crystal & case & method & remark & shortest bond length Ga-Cu (to the surface) [Å] & longest bond length Ga-Cu (to the surface) [Å] & height above the adsorbate-free surface's top heavy atom [Å] \\
\hline
clean Cu(111) surface & Ga atom (bonded to 3 Cu of the surface) of reacted GaI3 (split into GaI (on Cu) and 2 × I (on Cu)), adsorbate coverage of 1.14 per nm² & r²SCAN+rVV10 & other products may be lower & 2.46 & 2.76 & 2.1 \\